Simulation summary

compound & case & functional & remark & ground-state IAO charge of Si [e] \\
\hline
SiO$_2$ on the basal planes of 4H-SiC & Si atom (bonded to 3 O at 1.64 Å and 1 Si at 2.41 Å; 1.4 Å from the defect's centre; 2.6 Å into the amorphous SiO2 from the interface at the Si face (0001) of 4H-SiC) at an O vacancy (charge +2; 2.7 Å into the amorphous SiO2 from the interface at the Si face (0001) of 4H-SiC) in a stack & HSE06 hybrid DFT & one small model of the interface & 1.36 \\
amorphous HfO2 on amorphous SiO2 & Si atom (bonded to 4 O at 1.60 to 1.64 Å; 7.4 Å from the defect's centre; 1.5 Å into the amorphous SiO2 from the other interface) at interstitial H (charge +1; 5.7 Å into the amorphous SiO2 from the interface) in a stack & HSE06 hybrid DFT & one small model of the interface & 1.82 \\